DFT results

At the r2SCAN+D3(BJ) level, gamma-InSe in R3m (+3% shear strain between [1-100] and [0001]) (remark: without LO-TO splitting) shows an ω_max(Γ) of 228 1/cm. As measured, unstrained InSe (γ (3R), R3m) has a highest zone-centre phonon of 225 cm⁻¹ (single crystal, A1 nonpolar mode, Raman scattering).

At the DFT-PBEsol level, tetragonal As2NiSrV in I-4m2 (remark: without LO-TO splitting) shows an ω_max(Γ) of 323 1/cm.